FeNiTe2 (P-3m1) / SevenNet-0 (machine-learned potential) / volume 18.2 Å³ per atom
NiCoAl (F-43m), -0.75% (001) biaxial strain / PBE (remark: doubtful) / net magnetic moment 0.44 μB per atom
SrSnPb2 (P4/mmm), at 1.5 GPa / r2SCAN / change in volume -3.426 %
Mg3Zn4O7 (Cm), Cm ordering, 43% unlike pairs / PBE0@PBE / calculated band gap 4.04 eV
SnGeSi2O8 (Immm) / rigid-ion Morse (force field) / lowest optical phonon at the zone centre (negative if imaginary) -121.0 cm⁻¹
HfCrFe2 (P4/mmm), uniaxial strain ε = -3.6% along [001] / r2SCAN / volume 12.9 Å³ per atom
anatase HfO2 / PBE / calculated band gap 4.49 eV [experimental value: HfO2 (phase not stated): band gap 5.8 eV (approximate value)]
MoRu (R-3m) / rSCAN / calculated band gap 0.00 eV [experimental value: Mo0.5Ru0.5 (alloy): band gap 0 eV (a metal, no gap)]
Mn6RuPtN2 (P4/mmm), -2% (110) biaxial strain / PBE (remark: doubtful) / strain normal to the (110) plane 1.800 %
HfZr2TiO8 (C222), +2% biaxial strain in the (001) plane / r2SCAN / mean electron effective mass 1.01 electron masses
MoSSe (P-3m1), uniaxial strain ε = +1.5% along [0001] / GW (G₀W₀@LDA) (remark: doubtful) / calculated smallest direct gap 2.022 eV
ZrWSn2Se4S4 (C2/m), +1.5% (100) biaxial strain / LDA (remark: doubtful: the average over energy may be far from the value at the Fermi level itself, and can even change the other way) / density of states within about 0.4 eV of the Fermi level 0.435 states/eV per atom